Simulation summary

When Ga2SeS (Cm) is calculated with rev-vdW-DF2, the E_f is -0.58 eV per atom. When MnC18N5H16O4 (P-1) (+4.5% uniaxial strain along [001], other dimensions held) is calculated with HSE (remark: doubtful), the mh* (harmonic average over directions) is 1.819 mₑ. We ran rVV10 on C8H7BrO2Ru (P-1) (remark: doubtful) and found that its conduction-band effective mass is 2.23 mₑ. We ran GGA-PBEsol on aluminum iron germanide (Al2Fe3Ge) (R-3m, rhombohedral) (remark: not the ground state) and found that its E_f is -0.24 eV per atom. When sodium rhodium fluoride (NaRhF6) (R-3, rhombohedral) (under biaxial strain of +1% in the (0001) plane) is calculated with r²SCAN, the electronic density of states near the Fermi level (within about 0.2 eV) is 0.691 states/eV per atom, the spin polarization P close to the Fermi level is -100 %, the maximum site-projected spin moment is 1.232 μ_B and the mean in-plane normal stress in the tension-positive convention is 0.191 GPa. We ran r²SCAN on cobalt nickel arsenide (CoNiAs) (P-62m, hexagonal) and found that its electronic density of states near the Fermi level (within about 0.2 eV) is 0.639 states/eV per atom. When LaSO (Cmce, orthorhombic) is calculated with r²SCAN, the median ħω of optical transitions is 7.303 eV. We ran HSE on neptunium manganese silicide (NpMn2Si2) (P4/mmm, tetragonal) and found that its calculated energy gap is 0.00 eV.